Simulation summary

Cs2TlSbI6 [R-3] by r²SCAN+rVV10 => hole mass in the heaviest direction 0.26 mₑ, holes' distance to the next band at their edge 1.31 eV, electrons' least distance to the next band, among the states near their edge 0.00 eV, holes' least distance to the next band, among the states near their edge 1.20 eV, mean mass of the heavier carrier 0.37 mₑ
LiMoN₂H [P3m1, No. 156] by HSE => theoretical band gap 0.37 eV
Na₂SnF₆ [I4/m, No. 87] by r²SCAN, of the electrons alone, at long wavelengths => birefringence 0.023, refractive index 1.308
NaSr₂BiS₄ [Cmmm, No. 65] by r²SCAN => energy of formation -1.68 eV/atom
MgIrAl2 [P42/mnm] by r²SCAN, from the Fermi surface => mean plasma frequency 1.70 eV
Ti₂B₂C [R3̄m, No. 166] by r²SCAN => phonon-limited resistivity at 300 K along the best direction in r2SCAN 6.39 μΩ cm, ratio of the highest to the lowest resistivity by direction in r2SCAN 1.05, phonon-limited resistivity at 77 K by Ziman's formula in r2SCAN 0.17 μΩ cm, rise of the phonon-limited resistivity with temperature at 300 K 0.56 % per K, Drude lifetime of the electrons at 300 K in r2SCAN 51.2 fs, plasma energy in r2SCAN 3.80 eV
Cu₂Al₂Se₃S [C2, No. 5] by HSE => volume 21.1 Å³/atom
CsNiTlAs2 [Cmcm] by r²SCAN, of the electrons alone, at long wavelengths => birefringence 0.921, refractive index 3.730
Mg₂TaN₃ [Cc, No. 9] by r²SCAN => theoretical band gap 1.69 eV
LiCu₃O₂ [R3̄m, No. 166], temperature: 300, bands: hse06, carriers: holes, doping: 19 by AMSET (r²SCAN's bands fitted to HSE06's, with spin-orbit coupling) => share of polar phonons in the pure crystal's scattering of holes at 300 K 85 %, rate at which polar phonons scatter holes in the pure crystal at 300 K 178.2 per ps, Seebeck coefficient with 10¹⁹ holes per cm³ at 300 K by AMSET 467 μV/K
Li₂ScBi [Fm3̄m, No. 225] by GGA-PBEsol => volume 19.3 Å³/atom
Bi2Te [P-3m1] by r²SCAN => share of sunlight that a flat surface absorbs 6 %, plasmonic quality −ε1/ε2 at 250 nm 1.76, reflectance at 250 nm 61 %, transmittance of daylight through a film 10 nm thick 33 %, contrast of the reflectance between polarisations at 250 nm 3 points
Na2SnSe3 [Cmc21] by DD-RSH-CAM with spin-orbit coupling => theoretical excess of the least direct gap over the band gap by DD-RSH-CAM 0.00 eV
Ba(NO₂)I [Pnma, No. 62] by r²SCAN+rVV10 => density 4.48 g/cm³, energy above competing phases 190 meV/atom, cohesive energy 4.23 eV/atom
ZnBe3Te4 [P-4m2] by r²SCAN, of the electrons alone => refractive index 2.668, birefringence 0.011
KLaGeS₄ [P2₁, No. 4] by r²SCAN+rVV10 => density 3.43 g/cm³, energy above competing phases -26 meV/atom, cohesive energy 4.60 eV/atom